Calculated properties

With r²SCAN, we obtain for a (110)-oriented Rh5BeAl4 surface in #123 a work function of 4.8 eV. Calculations on a (100)-oriented Gd2CrNiSi4 surface in #59 with r²SCAN yield a work function of 4.1 eV. With r²SCAN+rVV10, we obtain for TaFe2As3 in I4/mmm a density of 8.63 g/cm³, an energy above competing phases of 297 meV/atom, a cohesive energy of 4.59 eV/atom and a states at Fermi level of 0.52 per eV per atom. Calculations on CsLi3TiS4 in #215 with HSEsol yield a calculated band gap of 3.9 eV.